Calculated properties

Compound; Case; Functional; Remark; Quadrupole coupling C_Q of ²H [MHz]; Field-gradient asymmetry η
a-In-Ga-O (cation ratio In:Ga = 1:1); "H atom (of a hydroxyl; nearest O at 0.982 and 1.77 Å; its O has Ga at 2.01 Å (which has 5 O), In at 2.13 Å (5 O), In at 2.44 Å (6 O)) at interstitial H (charge -1; as a hydroxyl; nearest metals Ga at 2.3 Å, Ga at 2.5 Å, In at 2.6 Å, Ga at 2.6 Å and In at 2.9 Å)"; r2SCAN meta-GGA; "such values missed their lab check, which had only other elements; a learned potential made the glass; metals trap two of the electrons, and in HSE06 such forms are almost never as stable as charge +1; includes a lasting rearrangement of the glass"; 0.229; 0.06
amorphous InGaZnO4 of low density (5.53 g/cm³); "H atom (of a hydroxyl; nearest O at 0.967 and 2.52 Å; its O has In at 2.18 Å (which has 6 O), In at 2.25 Å (6 O)) at interstitial H (charge +1; as a hydroxyl; nearest metals In at 2.7 Å, In at 2.8 Å, In at 3.0 Å, Ga at 3.2 Å and Ga at 3.3 Å)"; LAK on r2SCAN geometries; "such values missed their lab check, which had only other elements; a learned potential made the glass; includes a lasting rearrangement of the glass"; 0.304; 0.02